First-principles data

r2SCAN+rVV10 run on C12H20Cl2ORuS in P-1 finished: energy above the hull (EAH) = 117 meV atom⁻¹, cohesive energy (E_coh) = 4.40 eV atom⁻¹, density = 1.82 g/cc
DFT-r2SCAN run on tavorite-type lithium titanium oxyphosphate finished: mean atoms-in-molecules (AIM) basin volume for Li = 3.3 Å³, mean atoms-in-molecules (AIM) basin volume for Ti = 6.9 Å³, mean atoms-in-molecules (AIM) basin volume for P = 2.7 Å³, mean atoms-in-molecules (AIM) basin volume for O = 14.7 Å³
DFT-r2SCAN run on Ag7TeSe3 in Cm finished: volume = 23 Å³/atom
DFT-r2SCAN run on La2HfPt4Si3 in P-4m2 finished: perceptual lightness L* = 71, a* (CIELAB colour) = 6, b* = -1, C*_ab = 6
DFT-HSE06 run on KLi2Bi in Pmmn finished: calculated minimum direct band gap = 0.83 eV, calculated band-gap energy (incl. SOC) = 0.50 eV, calculated E_g^dir (with SOC) = 0.50 eV
DFT-r2SCAN run on RbOH·H2O in Cmc21 finished: electron effective mass = 0.46 m₀
DFT-HSE06 run on Ba2Mg12Si7 in P-3 finished: calculated minimum direct band gap = 0.62 eV, calculated band-gap energy (incl. SOC) = 0.44 eV
r2SCAN+rVV10 run on WTeSe in P-3m1 finished: ⟨q_Bader⟩(W) = 0.95 e, ⟨q_Bader⟩(Te) = -0.34 e, ⟨q_Bader⟩(Se) = -0.61 e